Calculated properties

Task: estimate the DFT-r2SCAN result for La2ScHfP4 (P2/m).
Answer: electron occupation of the 5d subshell per lanthanum atom 2.1, electron occupation of the 4f subshell per lanthanum atom 0.2, centroid of the occupied La 4f PDOS (EF = 0) -2.13 eV, electron occupation of the 3d subshell per scandium atom 1.7, centroid of the occupied Sc 3d PDOS (EF = 0) -2.66 eV and electron occupation of the 5d subshell per hafnium atom 2.8

Q: What does DFT-r2SCAN give for CaScAl4 (F-43m)?
A: The electron occupation of the 3d subshell per scandium atom is 1.9, the centroid of the occupied Sc 3d PDOS (EF = 0) is -1.40 eV, the electron occupation of the 3p subshell per aluminum atom is 2.5 and the centroid of the occupied Al 3p PDOS (EF = 0) is -3.16 eV.

Q: What does r2SCAN+U give for Sr2CoF6 (P21/c)?
A: The electron occupation of the 3d subshell per cobalt atom is 7.2, the cobalt 3d band centre (filled states only, valence band top at zero) is -2.20 eV, the electron occupation of the 2p subshell per fluorine atom is 5.8 and the fluorine 2p band centre (filled states only, valence band top at zero) is -3.52 eV.

Task: estimate the DFT-r2SCAN result for Mg3Ir2Cu (Cmmm).
Answer: electron occupation of the 5d subshell per iridium atom 8.7, centroid of the occupied Ir 5d PDOS (EF = 0) -2.14 eV, electron occupation of the 3d subshell per copper atom 9.8 and centroid of the occupied Cu 3d PDOS (EF = 0) -3.03 eV

Q: What does DFT-r2SCAN give for Ag2TeF6 (P4_2/mnm)?
A: The electron occupation of the 2p subshell per fluorine atom is 5.6 and the fluorine 2p band centre (filled states only, valence band top at zero) is -4.82 eV.

Q: What does r2SCAN+rVV10 give for KPbCl3 (Cmcm)?
A: The electron occupation of the 3p subshell per potassium atom is 6.0, the potassium 3p band centre (filled states only, valence band top at zero) is -12.05 eV, the electron occupation of the 6s subshell per lead atom is 2.0, the lead 6s band centre (filled states only, valence band top at zero) is -5.99 eV, the electron occupation of the 6p subshell per lead atom is 1.3 and the electron occupation of the 3p subshell per chlorine atom is 5.6.

Q: What does DFT-r2SCAN give for Au2Zn2Sb (I4/mmm)?
A: The electron occupation of the 5d subshell per gold atom is 9.7, the centroid of the occupied Au 5d PDOS (EF = 0) is -5.02 eV, the electron occupation of the 3d subshell per zinc atom is 10, the centroid of the occupied Zn 3d PDOS (EF = 0) is -7.65 eV, the electron occupation of the 5s subshell per antimony atom is 1.9 and the centroid of the occupied Sb 5s PDOS (EF = 0) is -9.11 eV.

Task: estimate the DFT-r2SCAN result for Ca2In8Al (P4/mmm).
Answer: electron occupation of the 5s subshell per indium atom 1.3, centroid of the occupied In 5s PDOS (EF = 0) -5.02 eV, electron occupation of the 5p subshell per indium atom 2.0, centroid of the occupied In 5p PDOS (EF = 0) -2.92 eV, electron occupation of the 3p subshell per aluminum atom 2.1 and centroid of the occupied Al 3p PDOS (EF = 0) -4.16 eV

Task: estimate the DFT-r2SCAN result for Y2Zn3Ga4Al (P-4m2).
Answer: electron occupation of the 4d subshell per yttrium atom 2.3, centroid of the occupied Y 4d PDOS (EF = 0) -2.64 eV, electron occupation of the 3d subshell per zinc atom 9.9, centroid of the occupied Zn 3d PDOS (EF = 0) -8.09 eV, electron occupation of the 4s subshell per gallium atom 1.2 and centroid of the occupied Ga 4s PDOS (EF = 0) -7.21 eV

Q: What does DFT-r2SCAN give for CaH4C4O6 (C2221)?
A: The electron occupation of the 1s subshell per hydrogen atom is 0.5, the hydrogen 1s band centre (filled states only, valence band top at zero) is -5.60 eV, the electron occupation of the 2p subshell per carbon atom is 2.2, the carbon 2p band centre (filled states only, valence band top at zero) is -5.56 eV, the electron occupation of the 2p subshell per oxygen atom is 4.8 and the oxygen 2p band centre (filled states only, valence band top at zero) is -3.06 eV.

Task: estimate the DFT-r2SCAN result for Ta11Nb5 (Pm).
Answer: electron occupation of the 5d subshell per tantalum atom 4.0, centroid of the occupied Ta 5d PDOS (EF = 0) -1.70 eV, electron occupation of the 4d subshell per niobium atom 4.3 and centroid of the occupied Nb 4d PDOS (EF = 0) -1.68 eV

Task: estimate the DFT-r2SCAN result for Hf2Rh5Sn (Pbam).
Answer: electron occupation of the 5d subshell per hafnium atom 2.8, centroid of the occupied Hf 5d PDOS (EF = 0) -3.16 eV, electron occupation of the 4d subshell per rhodium atom 8.3, centroid of the occupied Rh 4d PDOS (EF = 0) -2.65 eV, electron occupation of the 5s subshell per tin atom 1.2 and centroid of the occupied Sn 5s PDOS (EF = 0) -8.75 eV

Q: What does DFT-r2SCAN give for Sc5ZnIn3 (P6_3/mcm)?
A: The electron occupation of the 5p subshell per indium atom is 2.8 and the centroid of the occupied In 5p PDOS (EF = 0) is -1.81 eV.

Q: What does DFT-r2SCAN give for Hf3NiRh2InAl2 (Amm2)?
A: The electron occupation of the 5s subshell per indium atom is 1.1, the centroid of the occupied In 5s PDOS (EF = 0) is -6.34 eV, the electron occupation of the 5p subshell per indium atom is 2.4, the centroid of the occupied In 5p PDOS (EF = 0) is -3.05 eV, the electron occupation of the 3p subshell per aluminum atom is 2.4 and the centroid of the occupied Al 3p PDOS (EF = 0) is -3.09 eV.

Task: estimate the DFT-r2SCAN result for InNb4O5F (P4/mmm).
Answer: electron occupation of the 5s subshell per indium atom 1.8, centroid of the occupied In 5s PDOS (EF = 0) -3.27 eV, electron occupation of the 5p subshell per indium atom 0.5, centroid of the occupied In 5p PDOS (EF = 0) -6.15 eV, electron occupation of the 4d subshell per niobium atom 3.4 and centroid of the occupied Nb 4d PDOS (EF = 0) -3.47 eV

Q: What does r2SCAN+rVV10 give for Td-molybdenum ditelluride?
A: The electron occupation of the 4d subshell per molybdenum atom is 5.4, the centroid of the occupied Mo 4d PDOS (EF = 0) is -2.66 eV, the electron occupation of the 5s subshell per tellurium atom is 1.8, the centroid of the occupied Te 5s PDOS (EF = 0) is -11.51 eV, the electron occupation of the 5p subshell per tellurium atom is 4.1 and the centroid of the occupied Te 5p PDOS (EF = 0) is -3.23 eV.

Q: What does r2SCAN+rVV10 give for Sb2AsSe (Cm)?
A: The electron occupation of the 4p subshell per arsenic atom is 3.5, the centroid of the occupied As 4p PDOS (EF = 0) is -3.49 eV, the electron occupation of the 4p subshell per selenium atom is 4.4 and the centroid of the occupied Se 4p PDOS (EF = 0) is -3.71 eV.

Task: estimate the r2SCAN+rVV10 result for AcTl2O (P4/nmm).
Answer: electron occupation of the 6d subshell per actinium atom 1.3, centroid of the occupied Ac 6d PDOS (EF = 0) -4.29 eV, electron occupation of the 5f subshell per actinium atom 0.4, centroid of the occupied Ac 5f PDOS (EF = 0) -3.94 eV, electron occupation of the 6s subshell per thallium atom 1.4 and centroid of the occupied Tl 6s PDOS (EF = 0) -6.06 eV

Q: What does r2SCAN+rVV10 give for EuMnBi2 (I4/mmm)?
A: The electron occupation of the 5d subshell per europium atom is 1.7, the electron occupation of the 4f subshell per europium atom is 6.9, the centroid of the occupied Eu 4f PDOS (EF = 0) is -0.21 eV, the electron occupation of the 3d subshell per manganese atom is 5.5, the centroid of the occupied Mn 3d PDOS (EF = 0) is -3.82 eV and the electron occupation of the 6s subshell per bismuth atom is 1.7.

Task: estimate the r2SCAN+rVV10 result for C6H12N2O4 (P2_1).
Answer: electron occupation of the 2p subshell per nitrogen atom 3.9 and nitrogen 2p band centre (filled states only, valence band top at zero) -5.99 eV

Task: estimate the r2SCAN+rVV10 result for Rb2RhCl6 (Fm-3m).
Answer: electron occupation of the 4p subshell per rubidium atom 6.0, centroid of the occupied Rb 4p PDOS (EF = 0) -8.81 eV, electron occupation of the 4d subshell per rhodium atom 7.4, centroid of the occupied Rh 4d PDOS (EF = 0) -2.83 eV, electron occupation of the 3p subshell per chlorine atom 5.4 and centroid of the occupied Cl 3p PDOS (EF = 0) -1.98 eV

Q: What does DFT-r2SCAN give for Ba3TaNb4O15 (P4/mbm)?
A: The electron occupation of the 2p subshell per oxygen atom is 4.9 and the centroid of the occupied O 2p PDOS (EF = 0) is -5.13 eV.

Task: estimate the r2SCAN+rVV10 result for In2AlF5 (Cmcm).
Answer: electron occupation of the 5s subshell per indium atom 1.7, indium 5s band centre (filled states only, valence band top at zero) -1.77 eV, electron occupation of the 5p subshell per indium atom 0.5, indium 5p band centre (filled states only, valence band top at zero) -3.75 eV, electron occupation of the 3p subshell per aluminum atom 0.6 and aluminum 3p band centre (filled states only, valence band top at zero) -6.23 eV

Q: What does DFT-r2SCAN give for Zr2Zn3In3 (Pmmm)?
A: The electron occupation of the 5p subshell per indium atom is 2.5 and the centroid of the occupied In 5p PDOS (EF = 0) is -3.38 eV.